Calculated properties

formula  system  method  remark  result
amorphous mixed oxide of indium, gallium and zinc in the atomic proportions 1:4:1  O atom (bonded to 2 Ga and 2 Zn; 2.60 Å from the defect) at an O vacancy (charge 0; the missing O was bonded to 3 Ga; nearest metals Ga at 1.5 Å, Ga at 1.7 Å, Ga at 2.3 Å, Ga at 3.1 Å and Zn at 3.1 Å)  r2SCAN  such values missed their lab check; a learned potential made the glass  quadrupole coupling C_Q of ¹⁷O 3.15 MHz; field-gradient asymmetry η 0.25
amorphous mixed oxide of indium, gallium and zinc in the atomic proportions 3:1:1  O atom (bonded to 2 In and 2 Zn at 1.94 to 2.36 Å), defect-free, quenched sample 4  r²SCAN with semicore states  such values missed their lab check; a learned potential made the glass  quadrupole coupling C_Q of ¹⁷O -4.73 MHz
amorphous mixed oxide of indium, gallium and zinc in the atomic proportions 2:1:1  O atom (bonded to 2 In and 1 Ga; 2.63 Å from the defect) at an O vacancy holding one H (charge +1; as H on metal; the missing O was bonded to 3 In and 1 Zn; nearest metals In at 1.9 Å, In at 2.2 Å, In at 2.3 Å, Ga at 3.5 Å and Zn at 3.5 Å)  HSE06 on r²SCAN geometries  such values missed their lab check; a learned potential made the glass; includes a lasting rearrangement of the glass  quadrupole coupling C_Q of ¹⁷O 5.35 MHz
melt-quenched amorphous InGaZnO₄ (quench rate 270 K/ps)  O atom (bonded to 1 Ga and 3 Zn; 2.69 Å from the defect) at interstitial H (charge +1; as a hydroxyl; nearest metals Ga at 2.3 Å, Zn at 2.5 Å, Zn at 2.7 Å, In at 2.8 Å and In at 3.5 Å)  r2SCAN  such values missed their lab check; a learned potential made the glass; includes a lasting rearrangement of the glass  quadrupole coupling C_Q of ¹⁷O -2.31 MHz; field-gradient asymmetry η 0.85
amorphous mixed oxide of indium, gallium and zinc in the atomic proportions 1:1:4  O atom (bonded to 4 Zn at 1.89 to 2.19 Å), defect-free, quenched sample 3  r²SCAN with semicore states  such values missed their lab check; a learned potential made the glass; the sign means little, as η is near 1  quadrupole coupling C_Q of ¹⁷O -2.67 MHz
amorphous mixed oxide of indium, gallium and zinc in the atomic proportions 5:1:3  O atom (bonded to 1 In and 3 Zn at 1.94 to 2.23 Å), defect-free, quenched sample 2  HSE06 on r²SCAN geometries  such values missed their lab check; a learned potential made the glass  quadrupole coupling C_Q of ¹⁷O 3.60 MHz
amorphous In-Ga oxide (In:Ga = 3:1)  O atom (bonded to 3 In at 2.04 to 2.25 Å), defect-free, quenched sample 4  HSE06 on r²SCAN geometries  such values missed their lab check; a learned potential made the glass  quadrupole coupling C_Q of ¹⁷O 5.85 MHz
amorphous In-Ga-Zn oxide (In:Ga:Zn = 1:2:1)  O atom (bonded to 1 Ga and 2 Zn; 3.49 Å from the defect) at an O vacancy (charge 0; the missing O was bonded to 1 In, 2 Ga and 1 Zn; nearest metals Ga at 1.6 Å, In at 1.6 Å, Zn at 1.9 Å, Ga at 3.2 Å and Ga at 3.2 Å)  r2SCAN  such values missed their lab check; a learned potential made the glass; includes a lasting rearrangement of the glass  quadrupole coupling C_Q of ¹⁷O 4.15 MHz; field-gradient asymmetry η 0.58
amorphous gallium zinc oxide with an atomic Ga:Zn ratio of 1:5  O atom (bonded to 1 Ga and 3 Zn at 1.77 to 2.33 Å), defect-free, quenched sample 2  HSE06 on r²SCAN geometries  such values missed their lab check; a learned potential made the glass  quadrupole coupling C_Q of ¹⁷O -3.57 MHz
amorphous mixed oxide of indium, gallium and zinc in the atomic proportions 1:1:2  O atom (bonded to 1 Ga and 2 Zn; 3.32 Å from the defect) at an O vacancy (charge 0; the missing O was bonded to 2 In and 2 Zn; nearest metals Zn at 1.7 Å, In at 1.7 Å, In at 2.3 Å, Zn at 3.0 Å and Ga at 3.5 Å)  HSE06 on r²SCAN geometries  such values missed their lab check; a learned potential made the glass; the structure isn't a minimum in HSE06  quadrupole coupling C_Q of ¹⁷O 3.18 MHz
amorphous mixed oxide of indium, gallium and zinc in the atomic proportions 10:1:1  O atom (bonded to 4 In; 3.84 Å from the defect) at interstitial H (charge +1; as a hydroxyl; nearest metals In at 2.6 Å, In at 2.7 Å, In at 2.7 Å, Ga at 2.9 Å and In at 3.0 Å)  LAK on r²SCAN geometries  such values missed their lab check; a learned potential made the glass  quadrupole coupling C_Q of ¹⁷O 2.10 MHz
amorphous indium zinc oxide with an atomic In:Zn ratio of 1:1  O atom (bonded to 2 In and 2 Zn; 3.11 Å from the defect) at an O vacancy holding one H (charge +1; as H on metal; the missing O was bonded to 3 In and 1 Zn; nearest metals Zn at 1.9 Å, In at 2.2 Å, In at 2.6 Å, In at 2.7 Å and Zn at 2.7 Å)  r2SCAN  such values missed their lab check; a learned potential made the glass  quadrupole coupling C_Q of ¹⁷O -1.80 MHz; field-gradient asymmetry η 0.66
amorphous indium zinc oxide with an atomic In:Zn ratio of 1:3  O atom (bonded to 2 In and 2 Zn; 3.17 Å from the defect) at an O vacancy holding one H (charge -1; as H on metal; the missing O was bonded to 1 In and 3 Zn; nearest metals Zn at 1.5 Å, Zn at 2.0 Å, Zn at 2.1 Å, In at 2.1 Å and In at 3.5 Å)  r2SCAN  such values missed their lab check; a learned potential made the glass; it may ionize in a larger cell; metals trap two of the electrons, and in HSE06 such forms are almost never as stable as charge +1; the sign means little, as η is near 1  quadrupole coupling C_Q of ¹⁷O 2.27 MHz; field-gradient asymmetry η 0.95
amorphous mixed oxide of indium, gallium and zinc in the atomic proportions 1:3:6  O atom (bonded to 2 Ga and 1 Zn; 3.08 Å from the defect) at an O vacancy holding one H (charge -1; as H on metal; the missing O was bonded to 1 In, 2 Ga and 1 Zn; nearest metals Ga at 1.7 Å, Ga at 1.7 Å, Zn at 1.9 Å, In at 2.6 Å and Ga at 3.2 Å)  r2SCAN  such values missed their lab check; a learned potential made the glass; metals trap two of the electrons, and in HSE06 such forms are almost never as stable as charge +1  quadrupole coupling C_Q of ¹⁷O 4.07 MHz; field-gradient asymmetry η 0.64
amorphous mixed oxide of indium, gallium and zinc in the atomic proportions 2:2:1  O atom (bonded to 2 In, 1 Ga and 1 Zn at 1.83 to 2.42 Å), defect-free, quenched sample 5  r²SCAN with semicore states  such values missed their lab check; a learned potential made the glass  quadrupole coupling C_Q of ¹⁷O 2.90 MHz
amorphous indium gallium oxide with an atomic In:Ga ratio of 1:1  O atom (bonded to 1 In and 2 Ga; 2.69 Å from the defect) at an O vacancy holding one H (charge -1; as H on metal; the missing O was bonded to 3 In and 1 Ga; nearest metals Ga at 1.7 Å, In at 1.8 Å, In at 2.5 Å, Ga at 3.6 Å and Ga at 3.7 Å)  HSE06 on r²SCAN geometries  such values missed their lab check; a learned potential made the glass; metals trap two of the electrons, and in HSE06 such forms are almost never as stable as charge +1  quadrupole coupling C_Q of ¹⁷O 4.13 MHz
amorphous indium gallium oxide with an atomic In:Ga ratio of 1:2  O atom (bonded to 1 In and 2 Ga; 2.34 Å from the defect) at interstitial H (charge -1; as H on metal; nearest metals In at 1.8 Å, Ga at 1.9 Å, Ga at 3.2 Å, In at 3.3 Å and Ga at 3.7 Å)  r2SCAN  such values missed their lab check; a learned potential made the glass; usually not the lowest form at this charge; the sign means little, as η is near 1  quadrupole coupling C_Q of ¹⁷O 4.82 MHz; field-gradient asymmetry η 0.98
amorphous gallium zinc oxide with an atomic Ga:Zn ratio of 2:1  O atom (bonded to 2 Ga and 1 Zn; 3.20 Å from the defect) at an O vacancy holding two H (charge +2; as one H on metal and a hydroxyl; the missing O was bonded to 3 Ga; nearest metals Ga at 1.6 Å, Ga at 2.0 Å, Ga at 2.7 Å, Ga at 3.4 Å and Ga at 3.4 Å)  LAK on r²SCAN geometries  such values missed their lab check; a learned potential made the glass; includes a lasting rearrangement of the glass  quadrupole coupling C_Q of ¹⁷O 5.21 MHz
amorphous Ga-Zn oxide (Ga:Zn = 1:1)  O atom (bonded to 1 Ga and 3 Zn; 2.68 Å from the defect) at an O vacancy holding one H (charge -1; as H on metal; the missing O was bonded to 3 Ga; nearest metals Ga at 1.8 Å, Ga at 1.9 Å, Ga at 2.3 Å, Zn at 3.1 Å and Zn at 3.2 Å)  HSE06 on r²SCAN geometries  such values missed their lab check; a learned potential made the glass; metals trap two of the electrons, and in HSE06 such forms are almost never as stable as charge +1  quadrupole coupling C_Q of ¹⁷O 2.51 MHz
In₂O₃ (amorphous)  O atom (bonded to 3 In; 3.83 Å from the defect) (the lower in coupling of 2 such) at an O vacancy (charge +2; the missing O was bonded to 3 In; nearest metals In at 2.4 Å, In at 2.6 Å, In at 2.8 Å, In at 3.8 Å and In at 3.9 Å)  r2SCAN  such values missed their lab check; a learned potential made the glass  quadrupole coupling C_Q of ¹⁷O 3.20 MHz; field-gradient asymmetry η 0.72
amorphous mixed oxide of indium, gallium and zinc in the atomic proportions 2:1:2  O atom (bonded to 2 Ga and 1 Zn; 2.78 Å from the defect) at interstitial H (charge -1; as a hydroxyl; nearest metals Zn at 2.3 Å, Ga at 2.5 Å, Ga at 2.5 Å, Zn at 2.6 Å and Zn at 2.8 Å)  HSE06 on r²SCAN geometries  such values missed their lab check; a learned potential made the glass; metals trap two of the electrons, and in HSE06 such forms are almost never as stable as charge +1  quadrupole coupling C_Q of ¹⁷O 5.46 MHz
amorphous mixed oxide of indium, gallium and zinc in the atomic proportions 2:1:3  O atom (bonded to 3 In and 1 Zn; to 2 In and 1 Zn without the defect; 2.62 Å from the defect) at an O vacancy holding two H (charge 0; as two H on metals; the missing O was bonded to 1 In and 2 Zn; nearest metals Zn at 2.2 Å, In at 2.2 Å, Zn at 2.4 Å, In at 2.9 Å and Zn at 3.2 Å)  r2SCAN  such values missed their lab check; a learned potential made the glass  quadrupole coupling C_Q of ¹⁷O 3.52 MHz; field-gradient asymmetry η 0.34
amorphous mixed oxide of indium, gallium and zinc in the atomic proportions 5:1:6  O atom (bonded to 2 In and 2 Zn; to 1 In and 2 Zn without the defect; 2.96 Å from the defect) at an O vacancy holding two H (charge 0; as two H on metals; the missing O was bonded to 2 In and 1 Ga; nearest metals Ga at 1.8 Å, In at 2.1 Å, Zn at 3.0 Å, In at 3.2 Å and Zn at 3.4 Å)  LAK on r²SCAN geometries  such values missed their lab check; a learned potential made the glass; includes a lasting rearrangement of the glass  quadrupole coupling C_Q of ¹⁷O -2.49 MHz
amorphous mixed oxide of indium, gallium and zinc in the atomic proportions 4:2:3  O atom (bonded to 2 In, 1 Ga and 1 Zn; 2.78 Å from the defect) at interstitial H (charge +1; as a hydroxyl; nearest metals Zn at 2.3 Å, In at 2.4 Å, Ga at 2.5 Å, Zn at 2.7 Å and In at 3.0 Å)  r2SCAN  such values missed their lab check; a learned potential made the glass; includes a lasting rearrangement of the glass  quadrupole coupling C_Q of ¹⁷O -2.42 MHz; field-gradient asymmetry η 0.80
amorphous indium gallium oxide with an atomic In:Ga ratio of 2:1  O atom (bonded to 2 In and 1 Ga; 2.79 Å from the defect) at an O vacancy holding one H (charge +1; as H on metal; the missing O was bonded to 2 In and 1 Ga; nearest metals In at 2.0 Å, In at 2.1 Å, Ga at 2.8 Å, In at 3.1 Å and Ga at 3.2 Å)  r2SCAN  such values missed their lab check; a learned potential made the glass; includes a lasting rearrangement of the glass  quadrupole coupling C_Q of ¹⁷O 5.80 MHz; field-gradient asymmetry η 0.53
amorphous In-Zn oxide (In:Zn = 5:1)  O atom (bonded to 3 In and 1 Zn at 2.07 to 2.19 Å), defect-free, quenched sample 2  LAK on r²SCAN geometries  such values missed their lab check; a learned potential made the glass  quadrupole coupling C_Q of ¹⁷O -3.43 MHz
amorphous mixed oxide of indium, gallium and zinc in the atomic proportions 4:1:1  O atom (bonded to 2 In and 1 Ga; 3.53 Å from the defect) at an O vacancy holding one H (charge +1; as H on metal; the missing O was bonded to 1 In and 2 Ga; nearest metals Ga at 1.8 Å, In at 2.3 Å, Ga at 2.7 Å, In at 3.6 Å and In at 3.6 Å)  r2SCAN  such values missed their lab check; a learned potential made the glass  quadrupole coupling C_Q of ¹⁷O 4.63 MHz; field-gradient asymmetry η 0.85
amorphous mixed oxide of indium, gallium and zinc in the atomic proportions 3:1:2  O atom (bonded to 2 In and 2 Zn at 1.96 to 2.26 Å), defect-free, quenched sample 4  HSE06 on r²SCAN geometries  such values missed their lab check; a learned potential made the glass  quadrupole coupling C_Q of ¹⁷O -2.75 MHz
amorphous indium gallium oxide with an atomic In:Ga ratio of 1:5  O atom (bonded to 3 Ga; 3.35 Å from the defect) at an O vacancy holding one H (charge +1; as H on metal; the missing O was bonded to 3 Ga; nearest metals Ga at 1.8 Å, Ga at 2.2 Å, Ga at 2.3 Å, Ga at 2.8 Å and Ga at 3.4 Å)  HSE06 on r²SCAN geometries  such values missed their lab check; a learned potential made the glass  quadrupole coupling C_Q of ¹⁷O 6.14 MHz
amorphous mixed oxide of indium, gallium and zinc in the atomic proportions 1:3:2  O atom (bonded to 3 Ga; 2.75 Å from the defect) at an O vacancy holding two H (charge +2; as one H on metal and a hydroxyl; the missing O was bonded to 1 Ga and 3 Zn; nearest metals Ga at 1.7 Å, Zn at 2.1 Å, Zn at 2.2 Å, Zn at 2.7 Å and Ga at 3.0 Å)  HSE06 on r²SCAN geometries  such values missed their lab check; a learned potential made the glass; includes a lasting rearrangement of the glass  quadrupole coupling C_Q of ¹⁷O 5.27 MHz
amorphous mixed oxide of indium, gallium and zinc in the atomic proportions 3:2:1  O atom (bonded to 2 In, 1 Ga and 1 Zn at 1.94 to 2.18 Å), defect-free, quenched sample 1  HSE06 on r²SCAN geometries  such values missed their lab check; a learned potential made the glass  quadrupole coupling C_Q of ¹⁷O -2.59 MHz